Calculated properties

Crystal  Space group  Case  Theory  Remark  Result
tetragonal SnHgK2Te4  I-42m  -  MACE-MPA-0 (machine-learned potential)  -  volume 37.2 Å³/atom
Pb4SeTe3  Cmmm  neutral Pb vacancy (next to 2 Se and 4 Te), 32-atom cell, from the pure elements  r2SCAN+rVV10  doubtful: it includes the strain energy of another functional's geometry  formation energy 2.52 eV
Zn7S5Se2  Imm2  neutral Se vacancy, 28-atom cell  HSE06  -  mean outward shift of the defect site's first shell of neighbours -0.260 Å; largest shift of a host atom 0.678 Å
HfSn2Pt2S10  P3m1  Ga substituting for Sn (site 1 of 2), 1 in 6  optB88-vdW  -  calculated widest gap near the Fermi level 0.433 eV; calculated gap between filled and empty levels 0.000 eV
triclinic Mo3TiSe7Te  P1  -  SOGGA11  -  density of states within about 0.4 eV of the Fermi level 0.416 states/eV per atom
V3W3Mo2  Immm  (010) surface, 10.9 Å film  PET-OMat-S (machine-learned potential)  -  surface energy 2.92 J/m2
Al2MnCr  -  (110)-oriented film, about 10 Å thick, with Cd for the outermost Al  PBEsol  -  density of states within about 0.2 eV of the Fermi level 0.606 states/eV per atom
cubic PbSn3Mo12  Fm-3  -  PET-OMat-S (machine-learned potential)  -  volume 16.8 Å³/atom
(010)-oriented orthorhombic Al5PAsSb3 surface  Imm2  4.2 Å film  HSE06  -  mean distance to the nearest neighbour 2.482 Å; distance between the film's outermost nuclei 3.512 Å; shortest distance between two atoms 2.281 Å
(010)-oriented orthorhombic In3Mg2Ca3 surface  Immm  4.9 Å film  r2SCAN+D3(BJ)-ATM  doubtful: it includes the strain energy of another functional's geometry  surface energy 0.61 J/m2
orthorhombic Ga4Se3S  Pmc2_1  nanosheet, 1 layer  r2SCAN+D3(BJ)  doubtful  electron affinity 3.64 eV
hexagonal MoW2N3  P-6m2  C(N) center (next to 6 W), 1 in 12  PBEsol  -  lattice constant a 2.852 Å; lattice constant c 8.557 Å; mean distance from the doped site to its 6 nearest neighbours 2.173 Å; change in volume per atom 0.139 %